Computed values

Mn3Al on amorphous ZrO2 / r2SCAN (remark: a learned potential made the glass; this method failed a lab check: effective work function on HfO₂) / effective metal work function: 3.924 eV